Calculated properties

[DFT (PBEsol)] N-melilite (Y2Si3N4O3): lattice constant a = 7.581 Å, c = 4.883 Å, theoretical density = 4.332 g/cm³, mean nearest-neighbour (NN) spacing = 1.796 Å, smallest interatomic separation = 1.651 Å [experimental value: a = 7.59, c = 4.92 Å]
[DFT (PBE)] NiFeO2 (space group P4/mmm, tetragonal): net magnetic moment μ = 1.5 μ_B/atom